r2SCAN on r2SCAN+rVV10 geometries gives an Al atom (bonded to 3 N, and to 3 Ru of the surface) of intact adsorbed Al(NMe2)3 on Ru(0001) (clean surface) (coverage 0.99 × 10¹⁴ cm⁻²) an atoms-in-molecules (AIM) charge on Al in the ground state of 2.31 e, a QTAIM charge of Al in the presence of the core hole, including the hole's charge of 2.02 e and a number of electrons gained by the adsorbate on core-hole formation from Bader analysis, which overestimates the charge transfer of 1.15.
DFT-PBEsol gives polar orthorhombic (Pca21) Hf0.5Zr0.5O2 with Ga on 12.5% of the cation sites and compensating vacancies on 3.12% of the O sites ((001) film at -2% biaxial strain, one quasi-random Hf14Zr14Ga4O62 cell, single domain, axis 1 the long one and 3 along the polarization as counted from fluorite) (remark: not checked against measurements) a stiffness coefficient C44 of 70 GPa, a stiffness coefficient C55 of 60 GPa and a stiffness coefficient C66 of 90 GPa.